Calculated properties

Formula  Space group  Case  Functional  Surface energy [J m-2]
tetragonal CaCu2Si2(100) slab  I4/mmm, No. 139  8.1-Å-thick slab  MACE-MPA-0 (machine-learned potential)  1.13
B20 MnSi  P213  (001) surface, 6.7 Å film  PET-OMat-S (machine-learned potential)  2.05
monoclinic AlBNP(010) slab  Cm, No. 8  7.7-Å-thick slab  PBEsol  0.77
TaNb3N4  Imm2  (100) surface, 4.4 Å film  SevenNet-0 (machine-learned potential)  1.63